Calculated properties

Ba3Lu2YInO9 (R3, no. 146) (temperature: 300) was studied in Boltzmann equation in the hybrid HSE06, where its mean lattice thermal conductivity at 300 K by the Boltzmann equation in HSE06 equals 1.77 W/(m K), its lattice thermal conductivity in its worst direction at 300 K by the Boltzmann equation in HSE06 equals 1.71 W/(m K), its ratio of the best direction's lattice thermal conductivity to the worst's at 300 K by the Boltzmann equation in HSE06 equals 1.11, its mean width of the phonons, as a share of their frequency, in HSE06 at 300 K equals 4.4 % and its share of the lattice thermal conductivity that is tunnelling between modes in HSE06 at 300 K equals 25 %. Within Boltzmann equation in the hybrid HSE06, cubic spinel ZnGa2O4 (temperature: 300) is found to have a mean lattice thermal conductivity at 300 K by the Boltzmann equation in HSE06 of 23.35 W/(m K), a lattice thermal conductivity in its worst direction at 300 K by the Boltzmann equation in HSE06 of 23.35 W/(m K), a ratio of the best direction's lattice thermal conductivity to the worst's at 300 K by the Boltzmann equation in HSE06 of 1.00, a mean width of the phonons, as a share of their frequency, at 300 K by the Boltzmann equation in HSE06 of 1.59 % and a share of the lattice thermal conductivity that is tunnelling between modes at 300 K by the Boltzmann equation in HSE06 of 3.14 %. In experiments on it, the thermal conductivity is 22.13 W/(m K) (spinel, single crystal, 298 K). Ca3Ta2Nb4O12 (Pmm2) (temperature: 300) was studied in Boltzmann equation in the hybrid HSE06, where its mean lattice thermal conductivity at 300 K by the Boltzmann equation in HSE06 equals 21.47 W/(m K), its lattice thermal conductivity in HSE06 at 300 K in the worst direction equals 6.86 W/(m K), its ratio of the lattice thermal conductivity in HSE06 at 300 K in the best direction to that in the worst equals 4.4, its mean width of the phonons, as a share of their frequency, in HSE06 at 300 K equals 0.5 % and its share of the lattice thermal conductivity that is tunnelling between modes at 300 K by the Boltzmann equation in HSE06 equals 2.11 %. LiAlSi7As2 (P63mc) (temperature: 300) was studied in Boltzmann equation in the hybrid HSE06 (remark: k-mesh untested), where its mean lattice thermal conductivity at 300 K by the Boltzmann equation in HSE06 equals 27.30 W/(m K), its lattice thermal conductivity in HSE06 at 300 K in the worst direction equals 5.34 W/(m K) and its ratio of the lattice thermal conductivity in HSE06 at 300 K in the best direction to that in the worst equals 7.2.